Task: estimate the r2SCAN result for W5N6 (No. 193).
Answer: density 14.36 g/cm3, energy of cohesion 6.58 eV atom⁻¹ and D(E_F) 0.024 per eV per atom

Task: estimate the r2SCAN result for CsSrI3 (101) (No. 62).
Answer: surface energy per unit area 0.16 J m⁻²

Q: What does PBEsol give for YTh3Cr8Al6C6 (Cm)?
A: The bulk modulus B is 138 GPa.

Task: estimate the r2SCAN result for KAlSi (No. 129).
Answer: mean atomic volume 24.9 Å^3/atom

Q: What does r²SCAN+rVV10 give for ScInSb2 (No. 6)?
A: The E_f is -0.61 eV atom⁻¹.

Q: What does PBEsol+DMFT at 600 K with no U on the anions and a fixed double counting give for CoPd6AuSe4S4 (No. 81) (double counting: fixed, bands: pbesol, kelvin: 600)?
A: The relative DMFT spectral weight of the magnetic ions at the poorer gap edge (taken as 0 for no gap or a gap set by a wide band) is 0.00 %.

Q: What does HSE06 give for CrSbO4 (No. 33)?
A: The HSE06 mean altermagnetic band splitting is 0.022 eV.

Task: estimate the r²SCAN+rVV10 result for CrSn3P4 (C2/m).
Answer: E_f -0.03 eV atom⁻¹